Simulation summary

Cs2CoS2F (space group P-3m1) | PBEsol | formation energy: -1.28 eV/atom
monoclinic La-Au-Zn compound La2AuZn (space group Pm, monoclinic) | HSE06 | formation energy: -0.56 eV/atom
trigonal TiTaSnSe6 (titanium tantalum tin selenide) (space group P3m1, trigonal) | rVV10 | formation energy: -0.66 eV/atom
rhombohedral Zr-Ir-Ga compound Zr2Ir3Ga2 (space group R-3m, rhombohedral) | PBEsol | formation energy: -0.67 eV/atom